First-principles data

CaNiSb2 in P4/nmm, #129, (100) slab, 6.5 Å thin film
functional: mBEEF
electronic density of states near the Fermi level (within about 0.2 eV): 0.732 states/eV per atom

RbSb in P2_12_12_1, #19, (100) slab, 10.8 Å thin film
functional: PET-OMAD-S (machine-learned potential)
surface energy per unit area: 0.3 J m-2

F2O6P2Zr in P-3m1, #164
functional: HSE06+D3
cell parameter a: 5.443 Å
c-axis lattice parameter: 6.012 Å
D_calc: 3.091 g/cm3
mean nearest-neighbour (NN) spacing: 1.560 Å
average layer spacing d_avg: 6.012 Å

AlAsCaO in P6_3mc, #186
functional: r2SCAN
mean atomic volume: 19 Å³ per atom